DFT results

crystal; case; theory; remark; s-orbital spin population in the atom's PAW sphere [electrons]; p component of the local spin magnetization in the PAW sphere [electrons]; d component of the site-projected spin magnetisation (PAW sphere) [electrons]
non-crystalline In–Ga–Zn oxide with [In]:[Ga]:[Zn] = 2:1:3; "Zn atom (neighbours O at 1.94, 1.99 and 2.01 Å; H at 1.70 Å; nearest metal Zn at 2.90 Å; 1.7 Å from the defect) at interstitial H (charge 0; as H on metal; nearest metals Zn at 1.7 Å, Zn at 1.7 Å, Zn at 2.6 Å, Zn at 2.8 Å and Zn at 3.1 Å)"; r²SCAN; "a learned potential made the glass; this form is never the stable one in HSE06"; -0.007; 0.011; 0.043